Simulation summary

[r2SCAN with HSE06 band edges] 4H-CSi, Co dopant on a C site (Co_C), Wyckoff position 2a (0, 0, 0.19): spectral width of the emission at room temperature (h⁺ capture, initial q = 0) = 0.50 eV
[DFT-HSE06] Ge, substitutional C adjacent to substitutional S (C_Ge–S_Ge): (1+/0) CTL above the VBM = 0.26 eV, (1+/0) CTL below the CBM = 0.48 eV
[DFT-r2SCAN] InLa₃O₃ (C2/m), (100) facet, top layer O, then O and La: E_vac − EF = 2.99 eV
[r2SCAN+rVV10] HgMg₂Se₅Zn₂ (I4̄m2), neutral Zn vacancy (V_Zn), Zn-rich regime: E_f = 3.57 eV